Computed values

compound & space group & method & largest absolute integrated magnetization in any Cu atomic sphere [μ_B] \\
\hline
YCu2F8 & I422 & HSE & 0.82 \\